formula; space group; system; method; result
monoclinic zirconium trisulfide; P2_1/m; -3% [010] uniaxial strain; r2SCAN+D3(BJ); "longest distance from Zr to its first shell of neighbours 2.728 Å; mean transverse strain 0.716 %"
ZrScRh10; C2/m; -1.5% uniaxial strain along [100]; r²SCAN; "longest distance from Zr to its first shell of neighbours 2.817 Å; mean transverse strain 0.542 %"
monoclinic zirconium triselenide; P2_1/m; biaxially strained by +3% in the (001) plane; r2SCAN+D3(BJ); "longest distance from Zr to its first shell of neighbours 2.953 Å; strain normal to the (001) plane -1.640 %"
orthorhombic zirconium monogermanide; Cmcm; biaxially strained by -3% in the (001) plane; r²SCAN; "longest distance from Zr to its first shell of neighbours 2.916 Å; strain normal to the (001) plane 2.904 %"
triclinic HfO6Pb2Zr; P1; -; GGA-PBEsol; longest distance from Zr to its first shell of neighbours 2.246 Å
monoclinic Cl2I4Rb2Zr; C2/m; biaxially strained by +1% in the (001) plane; HSE; "longest distance from Zr to its first shell of neighbours 2.438 Å; strain normal to the (001) plane -0.344 %"
orthorhombic N2Ti3Zr; Imma; at 8 GPa; r²SCAN; "longest distance from Zr to its first shell of neighbours 2.209 Å; change in volume -3.594 %"
Zr5Mo; C2/m; +1.2% biaxial strain in the (001) plane; r²SCAN; "longest distance from Zr to its first shell of neighbours 3.649 Å; strain normal to the (001) plane -1.129 %"